Simulation summary

Zr4GaC2Sb (P-6m2, #187) by r2SCAN meta-GGA → Vzz(Ga) -17.4 ×10²¹ V/m², electric field gradient asymmetry η at the gallium nucleus 0.00, abs(CQ) for Ga 71.9 MHz, highest nuclear quadrupole resonance frequency of gallium 35.9 MHz, Vzz(C) 0.13 ×10²¹ V/m², electric field gradient asymmetry η at the carbon nucleus 0.00
C8H7Cl4N2O2 (P2_1/m, #11) by r2SCAN+rVV10 → Im ε_inter at ħω = 0.5 eV 0.00, Im ε_inter at ħω = 0.75 eV 0.00, Im ε_inter at ħω = 1 eV 0.00, Im ε_inter at ħω = 1.25 eV 0.00, Im ε_inter at ħω = 1.5 eV 0.00, Im ε_inter at ħω = 2 eV 0.01
Ca2LaRh9 (R-3m) by r2SCAN meta-GGA → Rh–Rh nearest-neighbor distance 2.61 Å, first-neighbor distance r(La–Rh) 3.05 Å, first-neighbor distance r(Ca–Rh) 3.06 Å
Nb2O(PO4)2 (Cmce, #64) by HSE06 hybrid DFT → maximum absolute site-projected moment within Nb spheres 0.46 μB, maximum absolute site-projected moment within O spheres 0.17 μB
Na2BaBiH (P4/mmm, #123) by HSE06 hybrid DFT → calculated direct band gap 1.17 eV, calculated band-gap energy (incl. SOC) 0.00 eV
Y4Ir3Ge (Pmm2, #25) by r2SCAN meta-GGA → electronic DOS at the Fermi energy 0.49 per eV per atom
HfZrZnAl (I-4m2, #119) by r2SCAN meta-GGA (remark: metallic, and in good metals electrons carry most of the heat) → bulk-to-shear modulus ratio 2.57, speed of sound (longitudinal) 4.56 km s⁻¹, vt 2.31 km s⁻¹, average sound speed v_avg 2.59 km s⁻¹, T_Debye 292 K, minimal lattice thermal conductivity (k_min) 0.73 W/m-K
Ag5SbTe6 (C2/m, #12) by r2SCAN+rVV10 → Ag 4d PDOS per atom integrated over occupied states 9.8, mean energy of the filled silver 4d states measured from the Fermi level -4.48 eV, Sb 5s PDOS per atom integrated over occupied states 1.8, mean energy of the filled antimony 5s states measured from the Fermi level -9.25 eV, Sb 5p PDOS per atom integrated over occupied states 2.8, Te 5s PDOS per atom integrated over occupied states 1.9
La6RhAu2C (P2_1/c, #14) by r2SCAN meta-GGA → DOS at the Fermi level (SOC included) 0.90 per eV per atom
Dy(SeO3)Cl (Pnma, #62) by r2SCAN meta-GGA → electron density-of-states effective mass 12 m_0, effective density of states in the conduction band at 300 K 1.1e+21 cm^-3, energy difference between the first and second conduction bands 0.00 eV, hole effective mass 4.1 m_0, mh* (DOS) 7.3 m_0, 300 K effective density of valence-band states NV 5e+20 cm^-3
MoPt2GeSi2 (Pmc2_1, #26) by r2SCAN meta-GGA → CIE L* 74, CIE a* 0.00, CIELAB b* (+ yellow, − blue) 0.00, CIELAB chroma 0.00
CaMgAgAu (F-43m, #216) by r2SCAN meta-GGA → formation energy -0.47 eV/atom
ScPTe (Pmm2, #25) by r2SCAN+rVV10 → bare intraband plasma frequency ħω_p 2.17 eV, lowest bare plasma energy over all polarisations 0.25 eV, ħω of the lowest plasmon 16.94 eV, αs (opaque sample) 60 %, VLT (10 nm film) 33 %, hyperbolic window width 0.06 eV
Ba2CePoO6 (R-3, #148) by r2SCAN meta-GGA → first-neighbor distance r(Ce–O) 2.24 Å, first-neighbor distance r(Po–O) 2.24 Å, first-neighbor distance r(Ba–O) 2.71 Å
Tl5NpS5 (P-1) by r2SCAN+rVV10 shifted to the HSE06 gap → long-wavelength refractive index 3.01, electronic contribution to the dielectric constant 9.09, refractive index at a wavelength of 589 nm 3.64, optical anisotropy Δn in the long-wavelength limit 0.356, birefringence value (Δn) at λ = 589 nm 0.573, direct absorption onset at α = 1 μm⁻¹ 1.67 eV
aluminum tantalate (AlTaO4) (I4_1md, #109) by r2SCAN meta-GGA → Vzz(Al) 0.30 ×10²¹ V/m², electric field gradient asymmetry η at the aluminum nucleus 0.12, abs(CQ) for Al 1.05 MHz, highest nuclear quadrupole resonance frequency of aluminum 0.313 MHz, Vzz(Ta) 18.0 ×10²¹ V/m², electric field gradient asymmetry η at the tantalum nucleus 0.67